{"compound": "tetragonal GeSi3", "space_group": "P-4m2", "system": "+3.6% biaxial strain in the (100) plane, other dimensions held", "method": "Tersoff (force field)", "lowest ω_opt(Γ) (< 0 if imaginary) [cm-1]": 207.9}
{"compound": "rhombohedral Hg2Zn5S6Se", "space_group": "R3m", "system": "-2.25% biaxial strain in the (0001) plane", "method": "Stillinger-Weber (force field)", "energy relative to the unstrained structure [meV atom⁻¹]": 7.106, "⟨σ∥⟩ (tension positive) [GPa]": -2.195}